r²SCAN+rVV10 gives the band of the torsion of OH bonded to Si (mixed with the skeletal bend at C bonded to three C and Ru; one mode per cell) at the reacting site after the step O-H* + Ru(EtCp)(dmpd) → O-Ru(dmpd)* + EtCpH (dmpd = 2,4-dimethylpentadienyl) on α-cristobalite SiO<sub>2</sub>(101) slab bearing 4.9 single silanols (≡Si-OH) per square nanometer of surface (1.6 nm² cell) (remark: not checked against measurements; the product may have lower forms; less sure, as it couples to atoms that were held) an out-of-plane IR intensity per cell of 4.0 km/mol.